Calculated properties

compound	case	functional	remark	leaving-group distance d(Zn–O_lg) at the attacked Zn [angstrom]	interatomic distance from the attacked Zn center to the N of the reacting molecule [angstrom]	N(molecule)–H(transferred) distance [angstrom]	separation between the departing oxygen and the hydrogen being transferred [angstrom]
amorphous InGaZnO4	reaction Zn-O + NH3 → Zn-NH2 + H-O of one molecule with one Zn-O bond, at one 1.97 Å bond picked for a low transition state, with the attacked Zn bonded to 5 O, and the leaving O to 2 Zn, 1 Ga and 1 In at angles of 91°, 104° and 148° to the bond, with the molecule beside it, before it reacts	r2SCAN+rVV10	a learned potential made the glass; other bonds change too	2.03	3.18	1.05	1.76